Relaxed structures from a DFT study of these cases:
- a Si vacancy with added H near the interface of HfO2 on Si(001)
- a Si vacancy near the interface of HfO2 on Si(001)

They can include metastable forms and reference structures, such as a clean host or a free molecule. Learned potentials proposed many of the starting structures, and made any amorphous part.

A periodic cell (H5Hf39O90Si103, charge +1), relaxed in HSE06:
237
Lattice="10.8885 0 0 0 10.8885 0 -0.3885 -0.5417 31.6355" pbc="T T T"
O 1.392 9.371 0.18
O 1.263 4.158 0.26
Si 7.681 8.377 0.411
Si 0.21 10.483 0.444
Si 5.401 10.703 0.457
Si 2.447 3.058 0.568
Si 0.034 5.171 0.669
Si 2.435 8.226 0.718
Si 7.496 3.174 0.762
Si 5.876 4.959 0.758
Si 1.286 1.311 1.719
Si 9.377 9.468 1.721
Si 6.596 1.326 1.863
Si 9.367 4.008 1.947
Si 6.747 6.786 1.917
Si 3.981 9.491 1.911
Si 4.028 4.086 1.951
Si 1.189 6.738 1.983
Si 8.077 -0.024 3.136
Si 2.616 0.014 3.207
Si 10.787 2.599 3.182
Si 10.687 8.142 3.226
Si 5.29 2.65 3.308
Si 2.647 5.44 3.288
Si 8.12 5.465 3.305
Si 5.344 8.119 3.255
Si 1.224 9.511 4.544
Si 6.735 9.507 4.549
Si 9.425 1.292 4.572
Si 1.265 4.009 4.553
Si 6.711 4.059 4.597
Si 3.978 6.797 4.647
Si 3.956 1.306 4.651
Si 9.449 6.787 4.675
Si 5.37 -0.051 5.944
Si 8.093 2.685 5.939
Si -0.055 5.39 5.948
Si 2.592 8.164 5.95
Si 10.779 -0.044 5.95
Si 2.618 2.694 5.966
Si 5.351 5.417 5.972
Si 8.06 8.158 5.958
Si 1.277 1.317 7.297
Si 6.722 1.324 7.309
Si 9.48 4.031 7.308
Si 3.994 4.051 7.33
Si 1.276 6.76 7.327
Si 6.712 6.799 7.317
Si 3.992 9.496 7.304
Si 9.425 9.488 7.325
Si 8.101 5.418 8.616
Si 2.651 -0.019 8.661
Si 8.073 -0.039 8.682
Si -0.014 2.688 8.675
Si 5.36 2.68 8.679
Si 2.647 5.413 8.7
Si -0.098 8.127 8.673
Si 5.335 8.144 8.683
Si 9.511 1.308 9.973
Si 6.756 4.07 9.978
Si 9.437 6.745 10.02
Si 1.302 9.491 10.002
Si 3.983 1.336 10.066
Si 1.362 4.012 10.1
Si 3.998 6.777 10.061
Si 6.66 9.529 10.06
Si 8.191 2.719 11.251
Si 8.005 8.088 11.33
Si -0.016 -0.024 11.363
Si -0.038 5.399 11.361
Si 5.367 5.373 11.367
Si 2.642 8.167 11.404
Si 5.328 0.036 11.471
Si 2.752 2.686 11.562
Si 6.791 1.515 12.64
Si 9.443 9.438 12.55
Si 9.496 4.041 12.698
Si 1.344 6.717 12.725
Si 6.663 6.725 12.742
Si 3.931 9.535 12.846
Si 1.283 1.322 12.858
Si 4.265 4.006 12.953
Si 8.133 0.025 13.783
Si 10.624 7.959 13.904
Si 7.866 5.12 13.987
Si 2.751 5.379 14.128
Si 5.239 8.058 14.115
Si -0.105 2.701 14.179
Si 2.489 -0.103 14.312
Si 6.238 3.181 14.284
Si 6.707 9.599 15.046
Si 9.132 1.446 15.346
Si 9.3 6.588 15.332
Si 0.937 9.351 15.332
Si 1.337 4.094 15.508
Si 3.845 6.826 15.664
Si 3.381 0.783 16.393
H 6.297 5.046 16.355
Si 8.069 8.308 16.375
Si 10.252 -0.248 16.504
Si 7.247 2.515 16.549
Si 0.243 5.841 16.647
Si 1.829 7.646 16.631
Si 5.563 -0.081 16.664
Si 2.917 3.061 16.986
Si 5.108 5.412 17.139
O 6.566 1.084 17.228
O 9.112 9.494 17.168
O 4.168 4.062 17.429
O 7.023 7.64 17.387
O 2.663 0.139 17.795
O 5.193 9.75 17.923
O -0.197 0.288 18.037
H 1.972 8.084 18.047
O -0.113 5.416 18.183
O 2.387 2.719 18.537
O 5.591 5.907 18.641
H 6.3 2.94 18.872
Hf 5.915 7.998 19.006
Hf 9.135 10.253 19.206
Hf 3.687 10.073 19.343
Hf 1.083 1.353 19.404
O 3.779 7.94 19.539
O 7.613 9.034 19.481
O 5.912 3.26 19.708
O 10.619 2.8 19.774
O 8 0.895 19.859
Hf 10.06 4.829 19.895
O 8.53 6.193 19.929
O 4.414 1.076 19.988
Hf 3.839 3.225 20.222
O 9.975 8.773 20.297
O 1.972 10.425 20.321
O 2.429 4.655 20.54
Hf 6.8 5.082 20.474
O 8.434 3.76 20.571
O 5.271 9.653 20.622
O 10.418 0.38 20.651
O 6.426 7.181 20.83
Hf 6.238 0.574 20.871
O 2.099 2.078 21.085
O 4.77 5.075 21.089
Hf 3.239 6.674 21.094
Hf 8.272 7.888 21.205
Hf 9.153 2.006 21.307
O 0.227 5.319 21.519
Hf 0.551 9.556 21.505
O 1.421 7.715 21.603
O 7.423 9.935 21.929
O 7.221 1.862 22.17
O 4.119 2.864 22.242
Hf 1.545 3.9 22.274
O 4.177 7.794 22.354
O 10.606 2.828 22.526
O 6.863 4.962 22.509
O 9.064 6.427 22.479
O 5.076 0.339 22.669
Hf 3.084 0.998 22.756
O 2.977 5.468 22.941
O 10.095 8.796 22.94
Hf 5.575 9.056 22.852
O 1.207 -0.059 22.975
Hf 0.079 6.78 23.042
Hf 4.959 4.571 23.238
O 9.267 0.705 23.318
O 7.356 8.012 23.301
O 2.039 2.359 23.702
Hf 8.488 9.796 23.802
Hf 0.175 1.487 24.04
O 0.8 5.064 24.049
Hf 6.644 1.544 24.11
Hf 7.781 6.022 24.065
O 5.967 3.322 24.433
O 1.57 7.754 24.37
O 3.216 -0.27 24.482
O 5.679 6.059 24.511
O 6.588 10.401 24.499
O 4.904 8.602 24.806
O 9.893 6.659 24.882
Hf 2.572 6.013 24.965
O 3.637 4.284 25.104
O 8.513 4.439 25.225
Hf 1.656 9.526 25.392
O 0.203 2.838 25.513
O 4.993 1.39 25.561
O 0.653 0.35 25.691
O 7.924 1.541 25.697
O 8.82 9.602 25.74
Hf 10.477 4.792 25.792
O 7.605 7.045 25.884
Hf 4.735 10.313 25.92
Hf 5.635 7.273 26.169
Hf 4.328 3.044 26.451
O 1.37 5.662 26.548
O 3.609 6.841 26.511
Hf 9.371 7.75 26.625
Hf 7.757 3.292 26.846
O 0.312 8.685 26.786
O 3.047 9.487 26.835
O 5.913 4.212 26.915
O 6.184 9.207 27.063
Hf 7.976 -0.148 27.34
Hf 0.451 1.807 27.349
O 9.747 3.372 27.337
O 2.466 2.705 27.356
O 9.854 5.971 27.532
O 9.798 0.486 27.856
O 4.472 0.32 27.966
O 7.058 1.68 27.979
Hf 2.296 6.645 28.156
O 6.091 6.741 28.163
O 8.865 8.907 28.245
O 1.414 0.206 28.499
O 7.804 4.298 28.743
O 3.641 5.262 28.697
Hf -0.087 9.729 28.734
O 4.717 2.945 28.76
Hf 5.831 4.883 28.918
Hf 3.126 9.928 28.889
Hf 10.042 4.59 29.046
O 1.639 8.464 29.017
O 0.486 2.939 29.075
O 6.927 -0.432 29.196
Hf 2.454 3.598 29.197
O 1.162 5.335 29.18
Hf 6.368 8.485 29.248
Hf 5.624 1.171 29.3
O 4.377 8.452 29.267
O 7.516 7.358 30.511
O 10.256 10.252 30.557
O 4.449 -0.045 30.665
O 2.779 2.385 30.743
O 5.383 4.832 30.826
H 7.285 2.295 30.905
O 9.797 5.077 30.935
H 2.689 7.018 31.184
O 6.122 9.013 31.57

A periodic cell (H5Hf39O90Si103, charge +1), relaxed in HSE06:
237
Lattice="10.8885 0 0 0 10.8885 0 -0.3885 -0.5417 31.6355" pbc="T T T"
O 1.353 9.364 0.18
O 1.224 4.154 0.294
Si 7.659 8.39 0.394
Si 0.182 10.488 0.418
Si 5.383 10.715 0.447
Si 2.431 3.076 0.554
Si 7.47 3.185 0.749
Si 5.852 4.97 0.742
Si 0.01 5.19 0.665
Si 2.409 8.228 0.698
Si 1.26 1.318 1.683
Si 9.35 9.48 1.701
Si 6.567 1.34 1.849
Si 9.333 4.025 1.925
Si 4.004 4.102 1.94
Si 6.72 6.798 1.896
Si 3.951 9.501 1.884
Si 1.165 6.751 1.976
Si 8.044 -0.014 3.11
Si 10.754 2.605 3.141
Si 2.577 0.02 3.171
Si 5.308 8.127 3.223
Si 10.652 8.155 3.201
Si 5.258 2.662 3.287
Si 2.617 5.448 3.27
Si 8.082 5.475 3.281
Si 9.388 1.307 4.534
Si 1.222 4.016 4.514
Si 1.185 9.525 4.511
Si 6.692 9.519 4.512
Si 3.909 1.314 4.61
Si 6.673 4.074 4.569
Si 3.942 6.811 4.616
Si 9.408 6.8 4.643
Si 5.318 -0.042 5.899
Si 10.732 -0.032 5.909
Si 2.566 2.696 5.921
Si 8.051 2.696 5.899
Si 5.307 5.429 5.935
Si 10.788 5.396 5.904
Si 2.548 8.174 5.909
Si 8.012 8.167 5.917
Si 1.219 1.329 7.255
Si 6.666 1.338 7.251
Si 9.43 4.046 7.264
Si 3.941 4.055 7.272
Si 1.228 6.768 7.274
Si 6.66 6.815 7.275
Si 3.939 9.509 7.259
Si 9.373 9.501 7.275
Si 2.584 -0.017 8.608
Si 8.008 -0.027 8.616
Si -0.074 2.699 8.63
Si 5.301 2.688 8.62
Si 2.594 5.411 8.633
Si 8.044 5.429 8.567
Si 10.735 8.131 8.612
Si 5.282 8.162 8.636
Si 9.43 1.318 9.908
Si 6.69 4.08 9.916
Si 1.23 9.492 9.945
Si 3.919 1.339 9.994
Si 1.303 4.03 10.041
Si 3.938 6.775 9.982
Si 9.378 6.762 9.96
Si 6.61 9.552 10.009
Si 8.114 2.73 11.193
Si -0.122 -0.029 11.286
Si -0.107 5.412 11.295
Si 5.318 5.404 11.298
Si 2.571 8.14 11.318
Si 7.96 8.115 11.274
Si 5.254 0.049 11.409
Si 2.682 2.679 11.481
Si 9.361 9.461 12.54
Si 6.711 1.533 12.587
Si 9.416 4.064 12.62
Si 1.177 1.316 12.737
Si 1.238 6.749 12.666
Si 6.629 6.753 12.672
Si 3.862 9.498 12.733
Si 4.168 4.047 12.84
Si 7.994 0.016 13.759
Si 7.847 5.19 13.945
Si 10.557 7.991 13.913
Si 2.617 5.346 14.017
Si 5.229 8.094 14.042
Si 2.365 -0.172 14.115
Si 10.693 2.708 14.071
Si 6.167 3.303 14.153
H 4.594 1.666 14.513
Si 6.637 9.595 15.115
Si 9.106 1.402 15.262
Si 1.224 4.067 15.417
Si 9.258 6.607 15.354
Si 0.898 9.364 15.35
Si 3.757 6.815 15.452
Si 3.7 1.063 15.566
Si 7.116 2.398 16.198
Si 8.017 8.305 16.42
Si 10.171 -0.25 16.536
Si 1.81 7.603 16.607
Si 5.4 -0.081 16.697
Si 0.202 5.799 16.651
Si 2.778 2.884 16.758
O 6.358 1.225 17.086
H 7.379 3.539 17.12
Si 4.615 5.449 17.201
O 9.079 9.472 17.168
O 3.967 3.977 17.288
O 6.902 7.657 17.367
O 10.543 0.389 18.001
H 2.122 7.981 18.004
O 4.983 9.886 17.991
O 2.255 2.296 18.174
O -0.091 5.347 18.17
O 5.421 5.843 18.486
Hf 5.929 8.056 19.083
Hf 9.212 10.224 19.31
O 7.701 8.978 19.436
Hf 0.981 1.404 19.452
O 1.65 10.306 19.539
O 3.849 7.924 19.606
Hf 3.643 10.025 19.742
O 10.543 2.822 19.777
O 8.064 0.889 19.877
O 8.557 6.116 19.873
O 4.348 1.07 19.973
Hf 10.099 4.837 19.964
O 5.983 3.04 20.085
O 10.087 8.74 20.319
Hf 3.977 3.163 20.354
O 2.512 4.57 20.502
Hf 6.85 4.926 20.578
O 5.47 9.706 20.634
O 8.522 3.766 20.72
O 6.501 7.088 20.726
O 10.472 0.372 20.767
Hf 6.257 0.838 20.823
O 2.091 1.998 21.05
O 4.827 5.058 21.143
Hf 3.327 6.63 21.18
Hf 8.358 7.846 21.18
Hf 9.203 1.984 21.407
O 0.337 5.286 21.532
Hf 0.83 9.586 21.494
O 1.508 7.655 21.6
O 2.919 10.079 21.646
O 7.583 9.93 21.905
O 7.301 1.91 22.223
O 4.048 2.871 22.328
Hf 1.633 3.828 22.303
O 9.127 6.368 22.435
O 4.417 7.679 22.357
O -0.231 2.826 22.559
O 6.915 4.912 22.576
O 5.212 0.445 22.676
Hf 3.162 0.851 22.794
Hf 5.681 9.127 22.814
O 10.18 8.756 22.86
O 3.015 5.451 22.961
Hf 0.146 6.779 23.012
O 7.412 7.981 23.239
O 1.082 -0.213 23.264
Hf 4.998 4.558 23.305
O 9.251 0.762 23.389
O 2.016 2.279 23.683
Hf 8.609 9.771 23.733
Hf 0.198 1.496 24.113
Hf 6.746 1.499 24.141
O 0.846 5.061 24.07
Hf 7.853 6.035 24.066
O 1.616 7.751 24.362
O 3.295 -0.25 24.526
O 5.944 3.254 24.475
O 5.75 6.021 24.547
O 6.683 10.367 24.454
O 4.972 8.609 24.791
O 9.925 6.671 24.855
Hf 2.594 6.025 24.978
O 3.668 4.289 25.118
O 8.549 4.441 25.249
Hf 1.65 9.589 25.307
O 5.116 1.334 25.632
O 0.252 2.878 25.561
O 8.877 9.632 25.715
O 0.727 0.419 25.805
O 7.992 1.534 25.768
Hf 10.517 4.818 25.796
O 7.657 7.084 25.862
Hf 4.769 10.281 25.95
Hf 5.681 7.273 26.143
Hf 4.406 3.026 26.422
O 3.656 6.858 26.503
O 1.408 5.689 26.57
Hf 9.421 7.791 26.597
O 0.352 8.729 26.755
O 3.045 9.511 26.82
Hf 7.816 3.302 26.887
O 5.962 4.207 26.926
O 6.225 9.204 27.077
Hf 8.03 -0.123 27.331
Hf 0.501 1.845 27.383
O 2.53 2.716 27.357
O 9.795 3.406 27.379
O 9.898 6.009 27.53
O 9.835 0.518 27.88
O 4.507 0.317 27.98
O 7.112 1.702 28.031
O 6.129 6.746 28.144
Hf 2.356 6.686 28.151
O 8.914 8.928 28.226
O 1.444 0.237 28.568
O 3.696 5.295 28.69
Hf -0.059 9.746 28.717
O 4.755 2.956 28.772
O 7.841 4.329 28.765
Hf 5.872 4.897 28.911
Hf 3.129 9.947 28.854
Hf 10.115 4.645 29.044
O 1.648 8.481 29.018
O 0.554 2.996 29.102
O 6.95 -0.434 29.202
Hf 2.528 3.632 29.176
O 1.224 5.381 29.198
Hf 6.36 8.495 29.212
Hf 5.657 1.173 29.301
O 4.374 8.443 29.255
O 7.501 7.372 30.503
O 10.23 10.255 30.541
O 4.45 -0.031 30.667
O 2.799 2.436 30.755
O 5.372 4.85 30.82
H 7.285 2.308 30.903
O 9.804 5.126 30.935
H 2.664 7.007 31.177
O 6.107 9.025 31.591

A periodic cell (H5Hf39O90Si103, net moment 1 μB), relaxed in HSE06:
237
Lattice="10.8885 0 0 0 10.8885 0 -0.3885 -0.5417 31.6355" pbc="T T T"
O 1.328 9.343 0.186
O 1.183 4.128 0.306
Si 7.634 8.386 0.398
Si 0.163 10.475 0.407
Si 5.365 10.715 0.444
Si 2.404 3.064 0.554
Si 5.832 4.964 0.737
Si 10.868 5.179 0.661
Si 2.39 8.217 0.711
Si 7.444 3.176 0.768
Si 1.233 1.306 1.688
Si 9.325 9.476 1.701
Si 6.532 1.333 1.866
Si 9.303 4.025 1.941
Si 3.976 4.094 1.935
Si 6.693 6.792 1.903
Si 3.928 9.502 1.89
Si 1.137 6.737 1.979
Si 8.011 -0.025 3.117
Si 2.546 0.01 3.185
Si 10.724 2.595 3.15
Si 5.278 8.118 3.233
Si 10.621 8.143 3.204
Si 5.211 2.651 3.297
Si 2.587 5.429 3.273
Si 8.046 5.468 3.302
Si 9.348 1.297 4.542
Si 1.192 4.004 4.529
Si 1.151 9.512 4.52
Si 6.661 9.51 4.527
Si 3.865 1.306 4.639
Si 6.625 4.058 4.577
Si 3.909 6.792 4.621
Si 9.378 6.799 4.661
Si 5.282 -0.057 5.921
Si 10.685 -0.05 5.917
Si 8.002 2.682 5.906
Si 10.761 5.388 5.92
Si 2.51 8.149 5.911
Si 7.981 8.166 5.943
Si 2.512 2.682 5.96
Si 5.265 5.409 5.953
Si 1.135 1.316 7.284
Si 6.634 1.32 7.28
Si 3.895 4.044 7.307
Si 9.376 4.044 7.259
Si 1.198 6.761 7.304
Si 6.629 6.796 7.283
Si 3.897 9.473 7.263
Si 9.344 9.495 7.316
Si 2.511 -0.065 8.587
Si 5.268 2.673 8.645
Si 8.031 5.44 8.585
Si 5.245 8.121 8.646
Si 7.978 -0.033 8.671
Si 10.695 2.688 8.657
Si 2.551 5.404 8.682
Si 10.703 8.115 8.658
Si 3.849 1.275 9.938
Si 6.681 4.09 9.917
Si 9.33 1.343 10.025
Si 1.181 4.029 10.033
Si 3.928 6.75 10.039
Si 9.356 6.753 10.028
Si 1.188 9.478 9.998
Si 6.589 9.489 10.015
Si 5.191 -0.023 11.347
Si 10.725 -0.016 11.343
Si 7.957 2.749 11.344
Si 5.328 5.351 11.35
Si 2.56 2.627 11.358
Si 10.718 5.384 11.404
Si 2.557 8.123 11.364
Si 7.931 8.092 11.356
Si 6.264 1.67 12.577
Si 4.194 3.734 12.637
Si 9.258 9.56 12.6
Si 1.297 6.684 12.719
Si 1.186 1.313 12.776
Si 9.343 4.042 12.788
Si 6.618 6.712 12.786
Si 3.874 9.478 12.766
Si 7.77 0.216 13.778
Si 10.68 8.143 13.925
Si 2.822 5.206 14.054
Si 5.215 8.074 14.109
Si 2.527 -0.048 14.17
Si -0.137 2.71 14.155
Si 8.007 5.386 14.198
H 5.632 3.496 14.849
Si 6.658 9.604 15.128
Si 9.191 1.319 15.267
Si 9.475 6.778 15.385
Si 1.103 9.402 15.395
Si 1.34 4.064 15.484
Si 3.941 6.674 15.578
Si 3.857 1.187 15.663
Si 6.67 4.131 15.72
Si 8.11 8.357 16.407
Si 10.309 10.599 16.523
Si 1.997 7.586 16.577
Si 0.344 5.851 16.668
Si 5.539 -0.047 16.758
Si 7.673 2.283 16.791
Si 2.937 2.987 16.897
Si 5.173 5.263 17.137
O 9.169 9.494 17.18
O 6.605 1.108 17.295
O 6.973 7.69 17.312
O 4.07 4.043 17.53
O 10.594 0.432 17.978
H 8.382 2.778 17.994
H 2.259 7.987 17.978
O 5.035 9.875 17.999
O -0.022 5.395 18.173
O 2.398 2.377 18.319
O 5.707 5.823 18.577
Hf 5.986 8.016 19.045
Hf 9.237 10.241 19.288
Hf 1.008 1.41 19.441
O 7.737 8.983 19.413
O 1.684 10.315 19.524
O 3.909 7.912 19.591
Hf 3.684 10.009 19.719
O 10.578 2.843 19.769
O 8.086 0.893 19.887
Hf 10.12 4.864 19.939
O 8.588 6.157 19.852
O 4.34 1.071 19.956
O 5.974 3.033 20.051
Hf 3.944 3.179 20.217
O 10.126 8.765 20.29
O 2.493 4.579 20.493
Hf 6.838 4.974 20.478
O 8.516 3.786 20.645
O 5.497 9.739 20.638
O 10.498 0.393 20.755
Hf 6.251 0.901 20.789
O 6.536 7.146 20.767
O 2.086 1.985 21.057
O 4.822 5.074 21.076
Hf 3.342 6.629 21.144
Hf 8.4 7.868 21.178
Hf 9.217 2.019 21.369
O 0.34 5.283 21.528
Hf 0.855 9.59 21.47
O 1.517 7.656 21.578
O 2.939 10.086 21.632
O 7.63 9.897 21.896
O 7.325 1.941 22.194
O 4.035 2.896 22.246
Hf 1.661 3.821 22.28
O 4.419 7.683 22.337
O 9.139 6.361 22.424
O 6.907 4.938 22.515
O -0.219 2.828 22.551
O 5.246 0.484 22.654
Hf 3.198 0.878 22.742
O 10.18 8.742 22.831
Hf 5.713 9.113 22.759
O 3.033 5.453 22.937
Hf 0.159 6.773 22.994
Hf 5.011 4.545 23.232
O 1.074 -0.24 23.263
O 7.43 7.975 23.261
O 9.242 0.771 23.396
O 2.038 2.267 23.673
Hf 8.625 9.767 23.722
Hf 7.845 6.02 24.03
Hf 0.213 1.489 24.086
Hf 6.776 1.497 24.103
O 0.865 5.056 24.058
O 1.63 7.743 24.346
O 5.951 3.244 24.416
O 6.686 10.366 24.427
O 3.31 -0.244 24.492
O 5.745 6.001 24.522
O 9.938 6.66 24.842
O 4.986 8.596 24.763
Hf 2.613 6.011 24.95
O 3.668 4.267 25.088
O 8.554 4.425 25.229
Hf 1.665 9.593 25.263
O 0.255 2.867 25.543
O 5.138 1.333 25.613
O 8.868 9.617 25.71
O 0.739 0.414 25.791
O 7.99 1.52 25.771
Hf 10.523 4.81 25.772
O 7.663 7.048 25.855
Hf 4.79 10.275 25.899
Hf 5.688 7.26 26.108
Hf 4.399 3.012 26.389
O 1.419 5.671 26.549
O 3.666 6.841 26.49
Hf 9.425 7.777 26.574
O 0.354 8.728 26.73
O 3.062 9.5 26.784
Hf 7.819 3.289 26.869
O 5.957 4.178 26.912
O 6.234 9.193 27.057
Hf 8.03 -0.134 27.32
O 2.532 2.699 27.342
Hf 0.501 1.832 27.359
O 9.798 3.394 27.365
O 9.912 5.997 27.517
O 9.841 0.501 27.866
O 4.517 0.309 27.953
O 7.127 1.696 28.039
Hf 2.352 6.663 28.122
O 6.123 6.728 28.125
O 8.92 8.908 28.216
O 1.451 0.222 28.552
O 7.841 4.324 28.749
O 3.695 5.281 28.679
Hf -0.054 9.728 28.692
O 4.751 2.942 28.78
Hf 3.134 9.93 28.802
Hf 5.868 4.88 28.896
Hf 10.117 4.63 29.027
O 1.656 8.46 28.991
O 0.556 2.98 29.087
O 6.952 -0.452 29.191
Hf 2.53 3.614 29.161
O 1.227 5.362 29.188
Hf 6.365 8.478 29.183
Hf 5.657 1.157 29.283
O 4.388 8.448 29.254
O 7.481 7.368 30.509
O 10.232 10.238 30.525
O 4.454 -0.022 30.665
O 2.773 2.434 30.758
O 5.374 4.841 30.814
H 7.271 2.292 30.927
O 9.79 5.107 30.922
H 2.653 7.002 31.19
O 6.091 9.025 31.61

A periodic cell (H5Hf39O90Si103, net moment 1 μB), relaxed in HSE06:
237
Lattice="10.8885 0 0 0 10.8885 0 -0.3885 -0.5417 31.6355" pbc="T T T"
O 6.587 9.63 0.021
O 1.43 9.401 0.166
O 1.269 4.182 0.299
Si 7.707 8.417 0.406
Si 0.226 10.49 0.411
Si 5.511 10.796 0.533
Si 2.457 3.078 0.566
Si 5.906 4.97 0.742
Si 0.044 5.208 0.663
Si 2.485 8.268 0.701
Si 7.542 3.2 0.784
Si 1.289 1.329 1.697
Si 9.413 9.484 1.722
Si 4.056 4.1 1.94
Si 6.762 6.812 1.897
Si 4.022 9.546 1.894
Si 6.673 1.38 1.95
Si 9.388 4.053 1.961
Si 1.223 6.778 1.962
Si 2.626 0.039 3.187
Si 8.133 -0.006 3.164
Si 10.804 2.623 3.17
Si 5.358 8.148 3.235
Si 10.717 8.165 3.22
Si 5.311 2.692 3.331
Si 2.669 5.463 3.265
Si 8.125 5.502 3.303
Si 1.279 4.037 4.532
Si 1.241 9.542 4.535
Si 6.748 9.529 4.538
Si 3.955 1.334 4.635
Si 9.457 1.323 4.582
Si 6.722 4.104 4.606
Si 3.991 6.826 4.627
Si 9.46 6.82 4.663
Si 5.367 -0.028 5.92
Si 10.797 -0.018 5.949
Si 2.618 2.718 5.95
Si 8.099 2.712 5.929
Si -0.051 5.411 5.925
Si 2.6 8.187 5.931
Si 8.066 8.183 5.947
Si 5.354 5.455 5.967
Si 1.277 1.349 7.291
Si 6.711 1.353 7.279
Si 3.991 4.076 7.305
Si 9.481 4.062 7.292
Si 1.275 6.784 7.3
Si 6.712 6.835 7.31
Si 3.99 9.523 7.286
Si 9.424 9.518 7.308
Si 2.638 -0.001 8.642
Si 8.053 -0.012 8.649
Si 8.095 5.443 8.599
Si 10.781 8.145 8.645
Si -0.025 2.716 8.663
Si 5.349 2.703 8.653
Si 2.64 5.43 8.666
Si 5.33 8.179 8.669
Si 9.473 1.338 9.939
Si 3.967 1.356 10.033
Si 6.739 4.095 9.951
Si 3.984 6.794 10.019
Si 9.426 6.774 9.998
Si 1.277 9.509 9.976
Si 6.653 9.567 10.045
Si 1.351 4.047 10.078
Si 8.161 2.746 11.232
Si -0.076 -0.01 11.315
Si -0.055 5.429 11.34
Si 5.362 5.415 11.333
Si 7.996 8.12 11.307
Si 2.613 8.161 11.357
Si 5.295 0.06 11.45
Si 2.731 2.701 11.522
Si 6.747 1.552 12.619
Si 9.407 9.468 12.556
Si 9.465 4.079 12.663
Si 1.304 6.755 12.715
Si 6.654 6.769 12.716
Si 1.223 1.335 12.772
Si 3.902 9.509 12.783
Si 4.213 4.073 12.894
Si 8.028 0.021 13.764
Si 10.604 8.005 13.929
Si 7.879 5.197 13.978
Si -0.133 2.731 14.119
Si 2.7 5.396 14.099
Si 5.216 8.066 14.1
Si 2.402 -0.146 14.161
Si 6.207 3.319 14.209
H 4.61 1.712 14.575
Si 6.648 9.599 15.097
Si 9.141 1.407 15.259
Si 9.295 6.619 15.358
Si 0.931 9.374 15.379
Si 1.297 4.094 15.473
Si 3.72 1.106 15.63
Si 3.854 6.777 15.625
Si 7.166 2.378 16.229
Si 8.025 8.308 16.394
Si 10.18 -0.253 16.526
Si 1.854 7.622 16.626
Si 5.422 -0.09 16.7
Si 0.237 5.832 16.661
Si 2.86 2.953 16.868
O 6.405 1.194 17.107
Si 5.074 5.254 17.13
H 7.466 3.482 17.181
O 9.079 9.475 17.16
O 6.897 7.656 17.322
O 4.024 3.983 17.5
O 10.516 0.399 17.998
H 2.058 8.029 18.035
O 4.984 9.863 17.983
O -0.108 5.372 18.171
O 2.289 2.339 18.271
O 5.615 5.782 18.582
Hf 5.911 8 19.039
Hf 9.16 10.216 19.284
Hf 0.932 1.391 19.433
O 7.662 8.96 19.41
O 1.613 10.298 19.523
O 3.833 7.895 19.576
Hf 3.613 9.993 19.71
O 10.503 2.825 19.758
O 8.511 6.144 19.849
O 8.005 0.879 19.85
O 4.266 1.056 19.934
Hf 10.042 4.848 19.931
O 5.9 3.01 20.058
Hf 3.876 3.162 20.219
O 10.053 8.742 20.288
O 2.425 4.563 20.479
Hf 6.762 4.957 20.463
O 8.436 3.765 20.614
O 5.424 9.723 20.624
O 10.419 0.372 20.752
Hf 6.181 0.891 20.771
O 6.458 7.13 20.762
O 2.02 1.975 21.042
O 4.75 5.054 21.075
Hf 3.271 6.611 21.132
Hf 8.325 7.845 21.169
Hf 9.146 2.004 21.344
O 0.269 5.268 21.517
Hf 0.783 9.57 21.458
O 1.448 7.64 21.568
O 2.871 10.074 21.623
O 7.557 9.884 21.887
O 7.261 1.925 22.171
O 3.968 2.877 22.243
Hf 1.585 3.806 22.268
O 4.342 7.672 22.323
O 9.069 6.346 22.419
O 10.592 2.81 22.536
O 6.842 4.934 22.5
O 5.182 0.47 22.639
Hf 3.135 0.867 22.732
Hf 5.64 9.097 22.744
O 10.112 8.728 22.829
O 2.966 5.431 22.927
Hf 0.09 6.755 22.986
Hf 4.952 4.528 23.227
O 1.003 -0.266 23.26
O 7.358 7.963 23.256
O 9.162 0.756 23.392
O 1.96 2.249 23.654
Hf 8.555 9.748 23.71
O 0.796 5.036 24.042
Hf 7.77 6.007 24.023
Hf 0.138 1.472 24.075
Hf 6.728 1.492 24.084
O 1.569 7.717 24.334
O 5.93 3.243 24.389
O 6.605 10.36 24.429
O 3.25 -0.25 24.479
O 5.669 5.994 24.513
O 4.919 8.577 24.749
O 9.868 6.647 24.833
Hf 2.554 5.982 24.932
O 3.611 4.237 25.084
O 8.489 4.413 25.206
Hf 1.596 9.578 25.224
O 0.183 2.848 25.528
O 5.08 1.343 25.598
O 8.797 9.601 25.696
O 0.678 0.4 25.777
O 7.936 1.514 25.755
Hf 10.449 4.79 25.758
O 7.589 7.022 25.862
Hf 4.76 10.273 25.863
Hf 5.616 7.251 26.112
Hf 4.328 2.996 26.414
O 1.35 5.626 26.522
O 3.596 6.804 26.49
Hf 9.359 7.763 26.562
O 0.289 8.716 26.702
O 3.022 9.454 26.733
Hf 7.744 3.292 26.852
O 5.887 4.194 26.893
O 6.166 9.189 27.042
Hf 7.971 -0.12 27.296
Hf 0.435 1.821 27.348
O 2.452 2.689 27.344
O 9.728 3.38 27.349
O 9.855 5.985 27.507
O 4.443 0.313 27.94
O 9.785 0.482 27.861
O 7.085 1.715 28.022
Hf 2.241 6.604 28.094
O 6.018 6.754 28.15
O 8.86 8.892 28.209
O 1.391 0.197 28.527
O 4.684 2.948 28.739
O 7.78 4.344 28.728
O 3.61 5.273 28.71
Hf -0.124 9.711 28.683
Hf 3.055 9.886 28.691
Hf 5.792 4.886 28.884
O 1.604 8.412 28.938
Hf 10.024 4.608 29.024
O 6.924 -0.43 29.144
O 0.472 2.948 29.09
Hf 2.446 3.59 29.173
O 1.137 5.325 29.173
Hf 6.362 8.504 29.2
Hf 5.596 1.161 29.269
O 4.403 8.603 29.376
O 7.507 7.401 30.507
O 10.239 10.212 30.533
O 2.767 2.408 30.743
O 4.651 0.172 30.821
O 5.398 4.82 30.813
O 9.797 5.09 30.934
H 7.372 2.293 30.955
H 2.734 7.043 31.178
